Simulation summary

According to GGA-PBEsol, intermetallic SrNi2Ga2 (P4/nmm) has a density of states within about 0.2 eV of the Fermi energy of 0.637 states/eV per atom, a VRH shear modulus G of 26.79 GPa, a Young's modulus (Voigt–Reuss–Hill average) of 73.00 GPa, an elastic stiffness constant C11 of 140.5 GPa, an elastic stiffness constant C12 of 48.33 GPa and an elastic stiffness constant C13 of 76.23 GPa. According to HSE06 hybrid DFT, iron palladium phosphide (FePdP) (P4/nmm) (remark: doubtful: it includes the strain energy of another functional's geometry) has a formation energy from the elements of -0.16 eV atom⁻¹.